First-principles data

Calculations on an O atom (bonded to 1 Ga and 3 Zn at 1.90 to 2.08 Å) in amorphous InGaZnO4 of low density (5.53 g/cm³) (defect-free, quenched sample 3) with HSE06 on r2SCAN geometries (remark: such values missed their lab check; a learned potential made the glass) yield a ¹⁷O quadrupolar coupling constant C_Q of 1.74 MHz.